crystal & symmetry & case & method & remark & E$_{form}$ [eV] \\
\hline
TaMoS$_3$Te & Imm2, orthorhombic & neutral Mo on the Te site (Mo$_{Te}$), 24-atom cell, from the pure elements & rVV10 & doubtful: the cell, or its vacuum, may be too small for this result & 2.4 \\
TiMn2S6 & P-3m1 & neutral S vacancy (site 2 of 3), 36-atom cell, from the pure elements & N12 & doubtful: it includes the strain energy of another functional's geometry & 1.4 \\
MnAl$_5$ & P$\bar{6}$2m, hexagonal & neutral O in an interstitial position (O$_{i}$), 36-atom cell, Mn-rich & r2SCAN+rVV10 & doubtful: the cells may be in different spin or electronic states, so their differences needn't come from the stated change & -3.3 \\
HfPt$_4$S$_2$Se$_8$ & P$\bar{3}$m1, trigonal & neutral vacancy on the Se sublattice (V$_{Se}$) (site 4 of 4), 45-atom cell, from the pure elements & r2SCAN+D3(BJ) & - & 2.0 \\
VNi$_{14}$Ge & P4/mmm, tetragonal & neutral Ge on the Ni site (Ge$_{Ni}$) (site 4 of 5), 32-atom cell, from the pure elements & PBEsol & - & 0.0 \\
Zr$_4$InC$_2$Se & P$\bar{6}$m2, hexagonal & neutral vacancy on the Zr sublattice (V$_{Zr}$) (site 1 of 2), 32-atom cell, from the pure elements & PBEsol & - & 5.0 \\
Cs$_2$SbOF$_5$ & I4mm, tetragonal & neutral vacancy on the Cs sublattice (V$_{Cs}$), 36-atom cell, from the pure elements & r2SCAN+D4 & - & 5.8 \\
In$_7$P$_6$Sb & P1, triclinic & neutral Sb interstitial (Sb$_{i}$), 28-atom cell, from the pure elements & optB88-vdW & doubtful: it includes the strain energy of another functional's geometry & 3.3 \\
Nb3Ru & Pm-3n & neutral Ru vacancy, 32-atom cell, Ru-rich & HSE06 & doubtful: it includes the strain energy of another functional's geometry & 5.0 \\
CoAu$_2$CuSn$_4$ & P3m1, trigonal & neutral vacancy on the Sn sublattice (V$_{Sn}$) (next to 3 Au and 3 Cu), 32-atom cell, from the pure elements & rMS-RPBEl & doubtful: it includes the strain energy of another functional's geometry & 1.5 \\
Ta$_2$NbWS$_8$ & P3m1, trigonal & neutral vacancy on the S sublattice (V$_{S}$) (site 8 of 8), 48-atom cell, from the pure elements & HSE06 & doubtful: it includes the strain energy of another functional's geometry & 3.6 \\
Hf2ZrIrAu2Al3 & Amm2 & neutral Au vacancy, 36-atom cell, from the pure elements & PBEsol & - & 3.2 \\
Cs$_2$NbBr$_2$I$_4$ & I4/mmm, tetragonal & neutral Br interstitial (Br$_{i}$), 36-atom cell, from the pure elements & LDA & doubtful: it includes the strain energy of another functional's geometry & -0.8 \\
CsLiMgS$_2$ & C2/m, monoclinic & neutral vacancy on the S sublattice (V$_{S}$) (5-fold site), 30-atom cell, from the pure elements & HSE06 & doubtful: it includes the strain energy of another functional's geometry & 4.5 \\
W$_2$MoSiC$_4$ & P3m1, trigonal & neutral vacancy on the C sublattice (V$_{C}$) (next to 3 Mo and 1 W), 32-atom cell, from the pure elements & r2SCAN & - & 0.4 \\
RbCuC$_2$ & P4$_2$/mmc, tetragonal & neutral Rb interstitial (Rb$_{i}$), 32-atom cell, from the pure elements & r2SCAN & - & 0.3 \\
Cd5Hg3Te8 & P-4 & neutral Cd vacancy (site 1 of 4), 32-atom cell, from the pure elements & r2SCAN & - & 2.6 \\
CaPt$_3$B & P$\bar{6}$m2, hexagonal & neutral Pt on the B site (Pt$_{B}$), 30-atom cell, from the pure elements & SevenNet-0 (machine-learned potential) & - & 1.7 \\
Tl$_3$CoCl$_5$ & I4/mcm, tetragonal & neutral Tl interstitial (Tl$_{i}$), 36-atom cell, from the pure elements & PBEsol & doubtful: it relaxed to a cell whose proportions differ from the given one's by over 8% & 0.5 \\
ZnMoO4 & C2/m & neutral Zn vacancy (site 2 of 2), 24-atom cell, from the pure elements & PBEsol & - & 4.8 \\
V$_2$Fe$_3$Pt$_3$ & Pmmm, orthorhombic & neutral vacancy on the Fe sublattice (v$_{Fe}$) (site 3 of 3), 32-atom cell, from the pure elements & r2SCAN & doubtful & 1.7 \\
As3 Cs1 Zn4 & P4/mmm, tetragonal & neutral point defect V$_{\mathrm{As}}$ (4-fold site), 32-atom simulation cell, with respect to the elemental phases & PBEsol & - & 1.8 \\
Ir$_5$RhAl$_6$ & Cmmm, orthorhombic & neutral N in an interstitial position (N$_{i}$), 36-atom cell, from the pure elements & optB88-vdW & doubtful: it includes the strain energy of another functional's geometry & 3.0 \\
Sr$_2$Au$_3$Ga$_6$ & P31m, trigonal & neutral Ga interstitial (Ga$_{i}$), 33-atom cell, from the pure elements & HSE06 & doubtful: it includes the strain energy of another functional's geometry & 1.1 \\
La$_2$Pt$_3$InGe$_4$ & P$\bar{4}$m2, tetragonal & neutral La on the Pt site (La$_{Pt}$) (4-fold site), 30-atom cell, from the pure elements & HSE06 & doubtful: it includes the strain energy of another functional's geometry & 2.4 \\
W4STe7 & Cm & neutral Te-on-W antisite (site 3 of 4), 24-atom cell, from the pure elements & HSE06 & doubtful: it includes the strain energy of another functional's geometry & 3.5 \\
Hf$_2$ZrPd$_4$Si$_4$ & C2/m, monoclinic & neutral Pd interstitial (Pd$_{i}$), 33-atom cell, from the pure elements & vdW-DF-cx & doubtful: it includes the strain energy of another functional's geometry & 2.3 \\
Pd$_2$Te$_3$ & R$\bar{3}$m, rhombohedral & neutral Te on the Pd site (Te$_{Pd}$), 35-atom cell, Te-rich & PBEsol & - & -0.1 \\
Nb$_5$Ru & P4/mmm, tetragonal & neutral vacancy on the Ru sublattice (V$_{Ru}$), 24-atom cell, Nb-rich & vdW-DF3-opt2 & - & 2.2 \\
In$_6$P$_2$As$_3$Sb & Pmm2, orthorhombic & neutral vacancy on the In sublattice (V$_{In}$) (site 2 of 4), 24-atom cell, from the pure elements & LDA & doubtful & 3.6 \\
Ti5Pt3 & P-4m2 & neutral Pt vacancy (14-fold site), 32-atom cell, Pt-rich & PBEsol & - & 3.9 \\
Ti$_2$VPd$_9$ & P4/mmm, tetragonal & neutral vacancy on the Pd sublattice (v$_{Pd}$) (site 1 of 4), 48-atom cell, from the pure elements & r2SCAN+rVV10 & doubtful: it includes the strain energy of another functional's geometry & 2.4 \\